First-principles data

When PdLi3 (Pm-3m, cubic) is calculated with r2SCAN+rVV10, the DOS within ~0.2 eV of E_F is 0.302 states/eV per atom.

We ran rev-vdW-DF2 on VSnSe4 (P-3m1, trigonal) and found that its DOS within ~0.2 eV of E_F is 0.445 states/eV per atom, its spin polarization near the Fermi level is 68.29 % and its largest on-site spin moment is 1.288 μB.

We ran GGA-PBE on W3Mo (R-3m, rhombohedral) and found that its DOS within ~0.2 eV of E_F is 0.491 states/eV per atom and its ⟨v_F⟩ is 7.750 10⁵ m/s.

When a 2D form of TaTe2 is calculated with LDA, the DOS within ~0.2 eV of E_F is 1.018 states/eV per atom.